{"compound": "ZrPd₂Cu", "space_group": "I4/mmm", "system": "under biaxial strain of -1.5% in the (110) plane", "method": "DFT-PBEsol", "cell volume per atom [Å³ per atom]": 14.9}
{"compound": "Ru3IrNiAl5", "space_group": "P4mm", "method": "OFR2", "near-Fermi-level density of states (DOS, window half-width ≈ 0.2 eV) [states/eV per atom]": 0.500}
{"compound": "Ag₂Cu₇", "space_group": "P3̄1m", "system": "keeping the Ni₂Cu₇ lattice", "method": "DFT-r2SCAN", "near-Fermi-level density of states (DOS, window half-width ≈ 0.2 eV) [states/eV per atom]": 0.246}
{"compound": "Au6ZnGa", "space_group": "Cmmm", "method": "DFT-r2SCAN", "formation energy from the elements [eV atom⁻¹]": -0.08}